Simulation summary

| Compound | Space group | Case | Functional | Remark | Result | expt. |
|---|---|---|---|---|---|---|
| theta-CuGa2 | - | - | PBEsol | - | lowest optical phonon frequency at Γ (imaginary shown as negative) 70.56 cm⁻¹ | - |
| SrCuOSe | Cmcm, orthorhombic | - | MACE-MPA-0 (machine-learned potential) | - | lowest optical phonon frequency at Γ (imaginary shown as negative) 44.86 cm⁻¹ | - |
| In3BN4 | Cmc21 | - | PBE | - | lowest optical phonon frequency at Γ (imaginary shown as negative) 73.68 cm⁻¹ | - |
| CaCdB4H16 | Cmm2, orthorhombic | - | PET-OMat-S (machine-learned potential) | - | lowest optical phonon frequency at Γ (imaginary shown as negative) -86.90 cm⁻¹ | - |
| Ga2CS | P3m1, trigonal | biaxially strained by +1.2% in the (10-10) plane | PET-MAD-S 1.6 (machine-learned potential) | - | lowest optical phonon frequency at Γ (imaginary shown as negative) 108.3 cm⁻¹ | - |
| TiWAl6 | P4/mmm, tetragonal | - | EAM (force field) | doubtful: it relaxed to a cell whose proportions differ from the given one's by over 8% | lowest optical phonon frequency at Γ (imaginary shown as negative) 85.00 cm⁻¹ | - |
| GaAlP2 | R3m, rhombohedral | biaxially strained by -1.5% in the (0001) plane | PBE | - | lowest optical phonon frequency at Γ (imaginary shown as negative) 81.57 cm⁻¹ | - |
| Cd3Zn3SSe5 | P3m1, trigonal | - | PET-OMAD-S (machine-learned potential) | - | lowest optical phonon frequency at Γ (imaginary shown as negative) 23.75 cm⁻¹ | - |
| zinc-blende CuBr | - | uniaxially strained by -1% along [111] | GFN1-xTB (tight binding) | - | lowest optical phonon frequency at Γ (imaginary shown as negative) 168.9 cm⁻¹ | - |
| Ba2HfO4 | I4/mmm, tetragonal | at 8 GPa | MACE-MPA-0 (machine-learned potential) | - | lowest optical phonon frequency at Γ (imaginary shown as negative) 94.95 cm⁻¹ | - |
| MnFePtNi5 | Pmmm, orthorhombic | - | MACE-MPA-0 (machine-learned potential) | - | lowest optical phonon frequency at Γ (imaginary shown as negative) 115.0 cm⁻¹ | - |
| Pb3SnS2Te2 | P4/mmm | - | PET-OMat-S (machine-learned potential) | - | lowest optical phonon frequency at Γ (imaginary shown as negative) -123.3 cm⁻¹ | - |
| ScAl3O6 | R3, rhombohedral | uniaxially strained by +1.2% along [0001] | MACE-MPA-0 (machine-learned potential) | - | lowest optical phonon frequency at Γ (imaginary shown as negative) 223.6 cm⁻¹ | - |
| Sn4SeTe3 | P4/mmm, tetragonal | - | PET-OMat-S (machine-learned potential) | - | lowest optical phonon frequency at Γ (imaginary shown as negative) -65.16 cm⁻¹ | - |
| Cs2Zn3N2S | P6/mmm | - | MACE-MPA-0 (machine-learned potential) | - | lowest optical phonon frequency at Γ (imaginary shown as negative) -142.2 cm⁻¹ | - |
| NbCrP8 | C2 | - | PET-OMat-S (machine-learned potential) | - | lowest optical phonon frequency at Γ (imaginary shown as negative) 125.3 cm⁻¹ | - |
| RuPd2NiSi4 | Pm, monoclinic | - | PET-OMat-S (machine-learned potential) | - | lowest optical phonon frequency at Γ (imaginary shown as negative) 112.3 cm⁻¹ | - |
| HfTi2SiO8 | C2/m, monoclinic | - | SevenNet-0+D3(BJ) (machine-learned potential) | - | lowest optical phonon frequency at Γ (imaginary shown as negative) -118.3 cm⁻¹ | - |
| Ga5PAs4 | R3m, rhombohedral | - | SevenNet-l3i5 (machine-learned potential) | - | lowest optical phonon frequency at Γ (imaginary shown as negative) 42.29 cm⁻¹ | - |
| columbite-type SnO2 | - | -2.25% strain along the [100] axis, no transverse cell relaxation | r2SCAN | - | lowest optical phonon frequency at Γ (imaginary shown as negative) 146.5 cm⁻¹; one-third of the trace of the high-frequency dielectric tensor 4.125; isotropically averaged refractive index n(λ → ∞) 2.031 | unstrained SnO2 (rutile, P42/mnm): electronic permittivity 4 (directional average), refractive index 2 (approximate) |
| B3N2P | Imm2, orthorhombic | [001]–[100] shear strain: +4.5% | PBE | - | lowest optical phonon frequency at Γ (imaginary shown as negative) 368.4 cm⁻¹ | - |
| GeSi2 | Imm2, orthorhombic | - | PET-OMAD-S (machine-learned potential) | - | lowest optical phonon frequency at Γ (imaginary shown as negative) 96.64 cm⁻¹ | - |
| ferroelectric LiTaO3 | - | biaxially strained by +0.75% in the (0001) plane | PET-MAD-S 1.6+D3(BJ) (machine-learned potential) | - | lowest optical phonon frequency at Γ (imaginary shown as negative) 143.1 cm⁻¹ | - |
| BaMnPb2 | I4/mmm, tetragonal | - | MACE-MPA-0 (machine-learned potential) | - | lowest optical phonon frequency at Γ (imaginary shown as negative) 12.90 cm⁻¹ | - |
| K3TaO8 | I-42m | +1.5% biaxial strain in the (001) plane, other dimensions held | PBEsol | - | lowest optical phonon frequency at Γ (imaginary shown as negative) 24.30 cm⁻¹; one-third of the trace of the high-frequency dielectric tensor 2.702; isotropically averaged refractive index n(λ → ∞) 1.644; ne − no 0.007 | - |
| WS3 | Pm-3m, cubic | biaxially strained by -1.2% in the (111) plane | GFN1-xTB (tight binding) | - | lowest optical phonon frequency at Γ (imaginary shown as negative) 99.14 cm⁻¹ | - |
| Ag2PbAsI | P3m1, trigonal | biaxially strained by +1.5% in the (0001) plane | MACE-MPA-0 (machine-learned potential) | - | lowest optical phonon frequency at Γ (imaginary shown as negative) 18.40 cm⁻¹ | - |
| WMoSe4 | P-6m2, hexagonal | biaxially strained by -0.8% in the (0001) plane | PBE+D3(BJ) | - | lowest optical phonon frequency at Γ (imaginary shown as negative) 29.11 cm⁻¹; one-third of the trace of the high-frequency dielectric tensor 13.70; isotropically averaged refractive index n(λ → ∞) 3.701 | - |
| TiSi2O6 | C222 | +1.5% biaxial strain in the (001) plane, other dimensions held | PBEsol | - | lowest optical phonon frequency at Γ (imaginary shown as negative) 61.49 cm⁻¹; one-third of the trace of the high-frequency dielectric tensor 2.769; isotropically averaged refractive index n(λ → ∞) 1.664 | - |
| MgZn2O3 | I-4m2, tetragonal | biaxially strained by -1.2% in the (001) plane | SevenNet-l3i5 (machine-learned potential) | - | lowest optical phonon frequency at Γ (imaginary shown as negative) 114.6 cm⁻¹ | - |
| Cs2MoNaF6 | Fm-3m, cubic | biaxially strained by -1.2% in the (111) plane | PET-OMat-S (machine-learned potential) | - | lowest optical phonon frequency at Γ (imaginary shown as negative) 66.65 cm⁻¹ | - |
| CdBr2 | - | sheet, under an in-plane biaxial strain of +0.75% | PBE | - | lowest optical phonon frequency at Γ (imaginary shown as negative) 67.60 cm⁻¹ | - |